Q: What does PBEsol on r2SCAN geometries give for Al on Ga's site at the I2 stacking fault on (0001) in GaN (P63mc) (charge 0) (remark: not checked against measurements)?
A: The segregation energy (on the site nearest the fault plane, negative if bound) is 0.014 eV and the segregation energy (on the lowest site near the fault, negative if bound) is 0.001 eV.

Q: What does r2SCAN (VASP) give for In_Ga at the (111) CTB in gallium(III) phosphide (#216) (rotational twin, charge state 0) (remark: not checked against measurements)?
A: The segregation energy (on the site nearest the fault plane, negative if bound) is -0.028 eV.

Q: What does PBEsol on rescaled r2SCAN geometries (VASP) give for Sb on Al's site at the coherent twin boundary on (111) in Al (Fm-3m) (remark: not checked against measurements)?
A: The segregation energy (on the site nearest the fault plane, negative if bound) is -0.103 eV.

Task: estimate the RPBE on r2SCAN geometries result for niobium on the tungsten sublattice at the γ_us configuration for (112) slip by 1/2[111̄] in tungsten (#229) (remark: not checked against measurements).
Answer: segregation energy (on the site nearest the fault plane, negative if bound) 0.010 eV

Task: estimate the PBEsol on r2SCAN geometries result for iridium on an osmium site at an I2-type (0001) stacking fault in osmium (#194) (remark: not checked against measurements).
Answer: segregation energy (on the site nearest the fault plane, negative if bound) -0.178 eV

Q: What does PBEsol on r2SCAN geometries give for Co_Al at the (110) APB in rhodium aluminide (#221) (1/2[11̄1] shift, after a sideways translation away from the ideal geometry) (remark: not checked against measurements)?
A: The segregation energy (on the site nearest the fault plane, negative if bound) is 0.201 eV and the segregation energy (on the lowest site near the fault, negative if bound) is 0.195 eV.

Task: estimate the r²SCAN result for Sb on Si's site at the stacking fault on (110) in MoSi2 (I4/mmm) (with a shift of 1/4[1-11]) (remark: not checked against measurements).
Answer: segregation energy (on the site nearest the fault plane, negative if bound) 0.345 eV and segregation energy (on the lowest site near the fault, negative if bound) 0.039 eV

Task: estimate the PBEsol on rescaled r2SCAN geometries (VASP) result for Mo_Al at the (111) CTB in scandium trialuminide (#221) (mirror twin) (remark: not checked against measurements).
Answer: segregation energy (on the site nearest the fault plane, negative if bound) -0.106 eV

Q: What does r2SCAN (VASP) give for Al on Si's site at the coherent twin boundary on (111) in Si (Fd-3m) (charge 0, with its carrier, as in a heavily doped crystal) (remark: not checked against measurements)?
A: The segregation energy (on the site nearest the fault plane, negative if bound) is -0.063 eV.

Task: estimate the HSE06 on r2SCAN geometries result for Ti on Al's site at the antiphase boundary on (110) in AlAs (F-43m) (after sliding sideways from the ideal structure, charge +1) (remark: not checked against measurements).
Answer: segregation energy (on the site nearest the fault plane, negative if bound) 0.282 eV and segregation energy (on the lowest site near the fault, negative if bound) -0.067 eV

Q: What does PBEsol on r2SCAN geometries give for Ir_Cu at the (111) CTB in copper (#225) (remark: not checked against measurements)?
A: The segregation energy (on the site nearest the fault plane, negative if bound) is 0.010 eV and the segregation energy (on the lowest site near the fault, negative if bound) is -0.012 eV.

Task: estimate the RPBE on rescaled rev-vdW-DF2 geometries result for one Ti atom filling a single Si vacancy 0.4 Å beneath the Sc-terminated (010) facet of ScSi (axes c < a < b) (remark: the same calculation in rev-vdW-DF2 missed its lab check on pure metals; magnetic, but relaxed without spin; reference state: run without spin, though it may be magnetic).
Answer: segregation energy (from the like site 5.4 Å deep, negative if this site is favored) -0.26 eV

Q: What does PBEsol on rescaled r2SCAN geometries (VASP) give for Si on P's site at the coherent twin boundary on (111) in InP (F-43m) (a rotation twin, charge -1) (remark: not checked against measurements; uncertain by about 0.005 eV from the potential step across the fault)?
A: The segregation energy (on the site nearest the fault plane, negative if bound, from the side of the polar fault on which the guest's energy is lower) is 0.023 eV and the segregation energy (on the lowest site near the fault, negative if bound, from the side of the polar fault on which the guest's energy is lower) is 0.006 eV.

Task: estimate the rev-vdW-DF2 result for C substituting for one Si atom at a depth of 3.0 Å in Si-terminated NiSi₂(111) (optimized geometry has C off its nominal site) (remark: this method missed its lab check on pure metals; a whole plane shifted sideways, so it may depend on the slab's size; reference state: a whole plane shifted sideways, so it may depend on the slab's size).
Answer: segregation energy (from the like site 4.6 Å deep, negative if this site is favored) -0.07 eV

Task: estimate the r²SCAN result for Nb_Ir at the (111) CTB in iridium (#225) (remark: not checked against measurements; the reference site may not be converged).
Answer: segregation energy (on the site nearest the fault plane, negative if bound) -0.116 eV and segregation energy (on the lowest site near the fault, negative if bound) -0.174 eV

Q: What does PBEsol on r2SCAN geometries give for Ni on Al's site at the antiphase boundary on (112) in RuAl (Pm-3m) (with a shift of 1/2[11-1], after sliding sideways from the ideal structure) (remark: not checked against measurements)?
A: The segregation energy (on the site nearest the fault plane, negative if bound) is -0.752 eV.